DFT-HSE06 run on boron monoselenide (BSe), Al-on-B substitution in a sheet, substitution level 1/32 finished: electron affinity = 2.7 eV
DFT-PBEsol run on Ir4Pt5 [I4/mmm], (100)-oriented surface, 4.1 Å thin film finished: density of states within about 0.2 eV of the Fermi level = 1.879 states/eV per atom
PET-OMAD-S+D3(BJ) (machine-learned potential) run on Hf2S3Se [Pm], free-standing 2D crystal, thickness of 2 layers finished: cleavage energy = 0.7 J/m²
DFT-r2SCAN run on Ga7P2As5 [Cm], Se substituting for As (site 3 of 5), 1 in 10 finished: calculated widest gap near the Fermi level = 1.129 eV, calculated gap between filled and empty levels = 0.000 eV